Computed values

SrPb₂Br₆·5H₂O (C2/c) by HSE06 -> computed minimum direct band gap 4.59 eV, computed band gap in the presence of spin-orbit coupling 3.74 eV, computed smallest same-k valence-to-conduction gap with SOC 3.83 eV
LiVO2(IO3)2 (P21/c) by HSE06 -> computed minimum direct band gap 4.23 eV, computed band gap in the presence of spin-orbit coupling 4.16 eV, computed smallest same-k valence-to-conduction gap with SOC 4.21 eV